Calculated properties

Crystal & Space group & System & Theory & Remark & Result & measured \\
\hline
Ag2CuSn & Pmn21 & - & PET-OMat-S (machine-learned potential) & - & lowest optical phonon at the zone centre (negative if imaginary) 54.20 cm⁻¹ & - \\
C & Fd-3m & (110) facet, H-capped slab of thickness 8.8 Å & HSE06@PBE & - & computed smallest direct gap 2.828 eV & bulk C (diamond, Fd-3m): smallest direct gap 7.3 eV (Γ25'v to Γ15c) \\
Ga5P2As3 & Imm2 & (100) facet, 7.9-Å-thick slab & PBE & - & electron affinity 3.91 eV & - \\
L12 Pt3Mn & - & (111) facet, 9.1-Å-thick slab & LDA & - & density of states within about 0.2 eV of the Fermi level 1.047 states/eV per atom; spin polarisation near the Fermi level 3.26 %; largest spin moment on one atom 4.097 μB & - \\
PdSi & P4/nmm & (100) facet, 13.6-Å-thick slab & PBE & doubtful & density of states within about 0.2 eV of the Fermi level 0.275 states/eV per atom & - \\
L11 PtPd & - & - & PBEsol & doubtful & density of states within about 0.4 eV of the Fermi level 1.552 states/eV per atom & - \\
PdNiSi2 & Pmn2_1 & - & MACE-MPA-0 (machine-learned potential) & - & bulk modulus 159 GPa & - \\
Mn2RuGe & F-43m & - & SevenNet-l3i5 (machine-learned potential) & - & volume 12.9 Å³/atom & - \\